r²SCAN predicts that an ordered substitutional alloy with Pd occupying 1/16 of the Ru sites in Ru (ruthenium) (P6_3/mmc, #194) (P-6m2 Ru15Pd cell, zero net charge, [0001] tensile loading, transverse and shear stresses relaxed) (remark: run without spin, though a magnetic state lies lower at the highest stress) has a transverse strain (perpendicular to the load and to [2-1-10], at 12.5% tensile strain) of -2.3 %, a transverse strain (perpendicular to the load and to [2-1-10], at 15% tensile strain) of -2.8 % and a transverse strain (perpendicular to the load and to [2-1-10], at 17.5% tensile strain) of -3.2 %.